Simulation summary

compound	symmetry	case	functional	remark	result
TiO$_2$-terminated tetragonal SrTiO$_3$ (001), bare before modification, with 7.4 O/nm² substituted by 2 F each	-	removal of one surface atom as TiF4(g), cell area 1.21 nm²	RPBE//r2SCAN+rVV10	not checked against measurements; a rebuilt layer, which a real surface needn't reach; an upper bound; the slab may be too thin	removal energy at the easiest site found, with any ligands taken from the surface 2.71 eV
α-cristobalite SiO2(101) with 4.9 single silanols per nm²	-	O atom (in C3H9O5Si; bonded to 2 O) of the adsorbed product of the step O-SiMe(OMe)2* + O3 → O-Si(OMe)2(OOOMe)* (earlier: SiMe(OMe)3 binds at O-H and loses OMe as MeOH), coverage 0.61 per nm²	r2SCAN ΔSCF on r2SCAN+rVV10 geometries	not checked against measurements; the product may have lower forms	initial-state part of the O 1s shift (relative to O bonded to 2 O in gaseous O3) -4.34 eV
additional indium atom in the amorphous Hf$_{41}$Si$_{11}$N$_{48}$ matrix	-	relaxation started from the biggest holes in the network, averaged over sites	PBEsol on r2SCAN geometries	the same calculation in r2SCAN missed its lab check; a learned potential made the glass; single hops understate the barrier to diffusion	single-hop diffusion barrier, easiest hop 1.73 eV; insertion energy at the transition state of the easiest hop, with respect to bulk In 2.94 eV
HfO2	Pca21	F on O's site next to Sc on Hf's site, charge -1, spin 1/2, on the O site with 3 Hf at a mean 2.10 Å, about C1 symmetry, nucleus: F with 1 Sc at 2.14 Å and 2 Hf at 2.18 to 2.32 Å, part of the defect, 2.32 Å from the atom with the most spin	HSE06	this charge is never the stable one; the electron may be partly the host's own	atomic spin population (Voronoi partitioning) 0.077 electrons; N$_s$↑ − N$_s$↓ in the atom's PAW sphere 0.003 electrons; atomic p spin population ρ$_p$ (PAW sphere) 0.012 electrons
Ta$_2$N (tantalum heminitride)	P$\bar{3}$m1, no. 164	free-standing (01$\bar{1}$1) slab, 1.17 nm thick,, conduction along [2$\bar{1}$$\bar{1}$0] at 300 K, partitioned by atomic-sphere projection weights, slab of 15 atomic layers cleaved to leave Ta 0.18 Å above the underlying N plane on each face	r²SCAN	-	ballistic conductance projected onto layer 1 from the top (Ta), normalised to the total 9.9 %; ballistic conductance projected onto layer 2 from the top (N), normalised to the total 1.1 %; ballistic conductance projected onto layer 3 from the top (Ta), normalised to the total 7.5 %; ballistic conductance projected onto layer 4 from the top (Ta), normalised to the total 11.9 %; ballistic conductance projected onto layer 5 from the top (N), normalised to the total 1.2 %; ballistic conductance projected onto layer 6 from the top (Ta), normalised to the total 9.0 %
gas-phase reaction WOCl4(AsH3) → WOCl4 + AsH3	-	-	a collision-limit estimate on CCSD(T)//PBE0-D3(BJ)	not checked against measurements; at the collision or kT/h limit	upper-bound log10 k(p→∞) at 200 °C, with k in s⁻¹ 13.0
clean copper (111) surface	-	reaction WCl4* → WCl3* + Cl* (further dissociation; following WCl5 → WCl4* + Cl*; the grafted W is bonded to seven Cu of the surface), surface supercell of 0.88 nm²	rev-vdW-DF2//r2SCAN+rVV10	not checked against measurements	Δ$_r$E 0.20 eV
amorphous In-Ga oxide (In:Ga = 2:1)	-	O atom (neighbours Ga at 1.86 Å (which has 4 O), In at 2.11 Å (5 O), In at 2.11 Å (6 O); 2.78 Å from the defect) at an O vacancy (charge +2; the missing O was bonded to 3 In and 1 Ga; nearest metals In at 2.4 Å, Ga at 2.5 Å, In at 2.5 Å, In at 2.6 Å and Ga at 3.3 Å), 1 eV broadening, energy scale calibrated to ZnO's measured peak	r2SCAN with a full core hole	not checked against measurements; a learned potential made the glass; includes a lasting rearrangement of the glass	O K-edge absorption intensity at the top of peak 1 of 4 (as a cross section) 1.04 Mb; X-ray absorption cross-section σ at the 2nd of 4 O K-edge peaks 0.71 Mb; O K-edge absorption cross section at the 3rd of 4 peaks 0.84 Mb; σ$_{abs}$ at the 4th of 4 O K-edge maxima 0.54 Mb